First-principles data

## NbTiPt6 [P4/mmm]
MACE-MPA-0 (machine-learned potential) results
energy of formation: -0.7 eV per atom

## ScCuPb [P-62m], +1.6% biaxial strain in the (10-10) plane, other dimensions held
PET-MAD-S 1.6 (machine-learned potential) results
energy relative to the unstrained cell: 6.292 meV/atom
mean in-plane stress, positive in tension: 3.086 GPa